Crystal & Symmetry & Case & Method & Result \\
\hline
ordered Cd$_{0.75}$Hg$_{0.25}$Te & Fmm2 & uniaxial strain ε = +1.5% along [110] & hybrid DFT (HSE06) & longest distance from Cd to its first shell of neighbours 2.851 Å \\
C$_{10}$H$_{10}$Cl$_2$CdN$_6$O$_2$ & P$\bar{1}$ & - & r2SCAN+D3(BJ) & longest distance from Cd to its first shell of neighbours 2.606 Å \\
Zn$_6$HgCdTe$_8$ & Cm & uniaxial strain ε = -3% along [010] & DFT (r2SCAN) & longest distance from Cd to its first shell of neighbours 2.815 Å; mean transverse strain 0.834 % \\
CdAsI & P2$_1$/m & (001) in-plane biaxial strain of -3% & rVV10 & longest distance from Cd to its first shell of neighbours 2.838 Å; strain normal to the (001) plane 3.603 % \\
Cd$_2$Na$_2$RbCsO$_4$ & C2 & (001) in-plane biaxial strain of -2.4% & DFT (r2SCAN) & longest distance from Cd to its first shell of neighbours 2.254 Å; strain normal to the (001) plane 2.817 % \\
Al$_2$CdZnCu$_4$Te$_8$ & Amm2 & (001) in-plane biaxial strain of +0.5% & DFT (r2SCAN) & longest distance from Cd to its first shell of neighbours 2.798 Å; strain normal to the (001) plane -0.687 % \\
CdZnCs$_4$Sb$_2$H$_2$ & Pm & uniaxial strain ε = +1% along [001] & hybrid DFT (HSE06) & longest distance from Cd to its first shell of neighbours 1.868 Å \\
Cd4ZnSTeSe3 & C2 & uniaxial strain ∥ [010]: +2.4% & DFT (r2SCAN) & longest distance from Cd to its first shell of neighbours 2.800 Å; mean transverse strain -0.976 % \\